DFT results

[r²SCAN+D3(BJ)-ATM] rhombohedral Mg₃InGaO₆ (#160): average volume per atom = 11.7 A^3/atom